{"formula": "Al2Mn3Si4", "sg": "#5", "xc": "DFT (r2SCAN)", "theoretical density [g/cm^3]": 5.12, "formation energy ΔE_cp relative to the most competing phases [meV atom⁻¹]": 74, "atomisation energy per atom [eV/atom]": 4.17, "DOS at the Fermi level [per eV per atom]": 0.13}
{"formula": "Cu3S4Sc(100) surface", "sg": "#121", "xc": "DFT (r2SCAN)", "E_vac − E_F [eV]": 5.49}
{"formula": "ordered Cd0.375Zn0.625Br2(001) surface", "sg": "#11", "xc": "r2SCAN+rVV10", "E_surf [J/m2]": 0.08}
{"formula": "ordered PtHg0.5Cd0.5(112) surface", "sg": "#139", "xc": "DFT (r2SCAN)", "E_surf [J/m2]": 1.04}
{"formula": "BW(11-20) surface", "sg": "#187", "xc": "DFT (r2SCAN)", "E_vac − E_F [eV]": 4.07}
{"formula": "BaCaHP", "sg": "#160", "xc": "hybrid DFT (HSE06)", "computed minimum direct energy gap [eV]": 2.06}
{"formula": "MoO3-II", "sg": "#11", "xc": "r2SCAN+D4", "magnetic moment per atom [μ_B/atom]": 0.00}
{"formula": "Li2Y4Sc2N7", "sg": "R-3m", "xc": "DFT (r2SCAN)", "B_0 [GPa]": 153}